Calculated properties

Within DFT-r2SCAN, rhombohedral KZrS₂ in R3̄m, rhombohedral is found to have an energy of formation of -1.77 eV/atom.

orthorhombic HfCoGe in Pnma, orthorhombic was studied in DFT-PBEsol, where its volume equals 14.8 Å³/atom.

Within DFT-r2SCAN, Ir8Te5S7 in P1 (-2.4% biaxial strain in the (001) plane) is found to have a lattice constant a of 6.254 Å, a lattice constant b of 6.417 Å, a lattice constant c of 9.095 Å, a density of 10.92 g/cm³, a mean distance to the nearest neighbour of 2.409 Å and a shortest distance from Te to its first shell of neighbours of 2.464 Å.

Within SCAN, orthorhombic BaPbAl₄Se₄Te₄ in C222, orthorhombic is found to have a hole mass (harmonic mean over directions) of 0.511 m_e and a median energy of the optical transitions of 4.895 eV.

cubic Ca₈Pd in Fm3̄m, cubic was studied in vdW-DF-cx, where its volume equals 37.9 Å³/atom.

Within HISS, orthorhombic CO₂ (carbon dioxide) in Pbcn, orthorhombic (at 6 GPa) is found to have a mean electron mass of 1.02 m_e.

rhombohedral Pb₇S₅Se₂ in R3̄m, rhombohedral was studied in SevenNet-l3i5 (machine-learned potential) (remark: without LO-TO splitting), where its top optical phonon equals 227 cm-1.

tetragonal Fe₂CoNi in I4/mmm, tetragonal was studied in DFT-PBEsol, where its lattice constant a equals 3.541 Å, its lattice constant c equals 6.864 Å, its density equals 8.850 g/cm³ and its mean distance to the nearest neighbour equals 2.466 Å.